DFT results

BaYPt10 (Pmmm) by r²SCAN → nearest neighbours (Pt–Pt) 2.65 Å, nearest neighbours (Y–Pt) 3.02 Å, nearest neighbours (Ba–Pt) 3.20 Å
orthorhombic Hg1 Te2 Zn1 (Pna21) by r2SCAN+rVV10 → nearest neighbours (Zn–Te) 2.63 Å, nearest neighbours (Hg–Te) 2.82 Å
rhombohedral Ce1 Cs4 S8 Th3 (R-3m) by r2SCAN+rVV10 → nearest neighbours (Th–S) 2.84 Å, nearest neighbours (Ce–S) 2.90 Å, nearest neighbours (Cs–S) 3.43 Å
trigonal Al2 Hf1 Mg1 Pt2 (P-3m1) by r²SCAN → nearest neighbours (Pt–Al) 2.54 Å, nearest neighbours (Mg–Al) 2.85 Å, nearest neighbours (Hf–Pt) 2.92 Å